[DFT-HSE06] LaCaAsSe (R3m, no. 160), neutral Se vacancy defect, 28-atom cell, from the pure elements (remark: doubtful: it includes the strain energy of another functional's geometry): formation energy = 4.85 eV